With HSE06 on r²SCAN geometries, we obtain for an O atom (bonded to 2 In, 1 Ga and 1 Zn; 3.07 Å from the defect) at an O vacancy holding two H (charge +2; as one H on metal and a hydroxyl; the missing O was bonded to 1 In, 1 Ga and 1 Zn; nearest metals Zn at 1.9 Å, Ga at 2.0 Å, In at 2.5 Å, Ga at 2.7 Å and Ga at 3.1 Å) in amorphous InGaZnO4 (remark: such values missed their lab check; a learned potential made the glass) a quadrupole coupling C_Q of ¹⁷O of -2.05 MHz.